NbO<sub>8</sub>Sc<sub>2</sub>Ta (Cmmm, #65), 2 + 2 superlattice
functional: DFT (PBE)
average distance between Ta and its 6 nearest neighbours: 2.009 Å

CNNbTa (Pm, #6)
functional: DFT (PBEsol)
average distance between Ta and its 6 nearest neighbours: 2.227 Å

LaNbO<sub>8</sub>ScTa (Cm, #8), 1 + 1 superlattice
functional: DFT (PBEsol)
average distance between Ta and its 6 nearest neighbours: 1.990 Å
average distance between Nb and its 6 nearest neighbours: 1.988 Å

HfNbS<sub>8</sub>TaZr (P2/m, #10), 1 + 1 superlattice
functional: PBE+D3(BJ)
average distance between Ta and its 6 nearest neighbours: 2.473 Å
average distance between Nb and its 6 nearest neighbours: 2.482 Å